Calculated properties

MoNb2Ta2Se10 (R3m) | vdW-DF | density of states N(E) averaged over approximately EF ± 0.4 eV: 0.590 states/eV per atom
MgGeAsP (I212121) | DFT (PBEsol) | formation energy per atom: -0.26 eV per atom
Li3ClI2 (Imm2) | DFT (PBEsol) | computed direct gap Eg,dir: 4.139 eV
Mg2Sc2Pt3 (R-3m), neutral Pt-on-Sc antisite, 49-atom cell, from the pure elements | HSE06 hybrid DFT (remark: doubtful: it includes the strain energy of another functional's geometry) | defect formation enthalpy ΔHf: 1.73 eV
HgGe2S2 (R-3m) | r2SCAN meta-GGA | computed direct gap Eg,dir: 0.871 eV
ordered Zr0.5Ti0.5N (P4mm) | r2SCAN meta-GGA | lattice constant a: 3.138 angstrom | lattice parameter c: 17.75 angstrom
ordered FeGe0.5Si0.5 (P4/mmm), Sb atom occupying a Si lattice site (Sb_Si), 1 of 8 replaced | DFT-LDA (remark: doubtful: it includes the strain energy of another functional's geometry) | substitutional energy: 2.86 eV
Pt5W (R32), (10-10) surface plane, 5.5-Å-thick slab | HSE06 hybrid DFT | electron work function: 5.06 eV
Sc7InN8 (Pmmm), neutral N vacancy (site 5 of 5), 32-atom cell, from the pure elements | r2SCAN+D3(BJ)-ATM | defect formation enthalpy ΔHf: 2.84 eV
CoGeTe (Pbca), neutral interstitial Ge (Ge_i), 24 atoms per supercell | vdW-DF3-opt1 | computed ε(lowest unoccupied) − ε(highest occupied): 0.000 eV
Zn4Cd3O7 (Cm), neutral vacancy on the O sublattice (V_O) (site 4 of 7), 28-atom simulation cell, with respect to the elemental phases | MACE-MPA-0 (machine-learned potential) | defect formation enthalpy ΔHf: 3.27 eV
HfAg2RbCsSe4 (P2), neutral vacancy on the Ag sublattice (V_Ag) (site 1 of 2), 36-atom simulation cell, with respect to the elemental phases | mBEEF (remark: doubtful: it includes the strain energy of another functional's geometry) | defect formation enthalpy ΔHf: 1.29 eV
Pu2O2S (P-3m1), neutral S vacancy, 30-atom cell, from the pure elements | MACE-MPA-0 (machine-learned potential) | defect formation enthalpy ΔHf: 3.50 eV
Ca2BiF (P21/c), (001) surface, 10.3 Å film | r2SCAN+D3(BJ)-ATM | E_vac − E_CBM: 2.32 eV
Au3InSr2Ge4 (P-4m2) | optPBE-vdW | density of states N(E) averaged over approximately EF ± 0.4 eV: 0.338 states/eV per atom
InAu4Sc5 (P4/mmm), (101) surface plane, 6.6-Å-thick slab | r2SCAN meta-GGA | average nearest-neighbor distance: 2.780 angstrom | extent of the slab's atomic coordinates along the surface normal: 5.958 angstrom | shortest interatomic distance: 2.732 angstrom
LiNbO3-type ZnGeO3 (R3c), Sn substituting for Ge, 1 in 8 | r2SCAN0 | computed largest spacing between adjacent energy levels near the Fermi level: 4.741 eV | computed ε(lowest unoccupied) − ε(highest occupied): 4.741 eV
Ga2WHf2 (P4/mbm), (100) surface plane, 10.3-Å-thick slab | v2-sregTM | density of states N(E) averaged over approximately EF ± 0.2 eV: 0.886 states/eV per atom
IrCuLaGe2 (I-4m2), (100) surface plane, 8.3-Å-thick slab | r2SCAN+SOC | electron work function: 3.66 eV
SnAg3 (Pm-3m), Li atom occupying an Ag lattice site (Li_Ag), 1 of 24 replaced | r2SCAN+rVV10 | substitutional energy: -0.72 eV
Hf5NiSb3 (P63/mcm) | r2SCAN meta-GGA | density of states N(E) averaged over approximately EF ± 0.4 eV: 0.589 states/eV per atom
ordered Ta0.25Nb0.75S2 (Immm) | DFT (PBEsol) (remark: doubtful: the cell and its end members may not have kept one structure) | mixing energy relative to NbS2 and TaS2 in the P42/mnm structure: -2.437 meV atom⁻¹
HfPt2Se3Te3 (Cm) | rVV10 (remark: doubtful: it relaxed to a cell whose proportions differ from the given one's by over 8%) | density of states N(E) averaged over approximately EF ± 0.4 eV: 0.325 states/eV per atom
L12-ordered CuAu3, Be atom occupying an Au lattice site (Be_Au), 1 of 24 replaced | HSE06 hybrid DFT | substitutional energy: 0.37 eV
Zn2Pd11NiMo2 (I4/mmm) | DFT (PBEsol) | formation energy per atom: -0.24 eV per atom
Ca2SF2, (11-20)-cut slab, thickness t ≈ 10 Å (ordered-cell indices) | r2SCAN meta-GGA | ionisation energy: 4.77 eV
Rb2SiH5F (I4mm), neutral vacancy on the F sublattice (V_F), 36-atom simulation cell, with respect to the elemental phases | SOGGA | defect formation enthalpy ΔHf: 5.76 eV
Ca4As7P (Cm) | r2SCAN+rVV10 (remark: doubtful: it includes the strain energy of another functional's geometry) | formation energy per atom: -0.86 eV per atom
CrMgRbCsH6 (P3m1) | LDA+SOC | net spin moment: 0.20 μ_B/atom
Mo3TiSe7Te (P1), neutral O at an interstitial site (O_i), 24-atom simulation cell, with respect to the elemental phases | r2SCAN meta-GGA (remark: doubtful: it includes the strain energy of another functional's geometry) | defect formation enthalpy ΔHf: -1.28 eV
GaFeZr4 (P4/mcc) | r2SCAN meta-GGA | lattice constant a: 6.483 angstrom | lattice parameter c: 5.649 angstrom
YScO2 (R-3m), V substituting for Sc, 1 in 7 | TM | largest atomic spin magnetic moment: 1.638 μB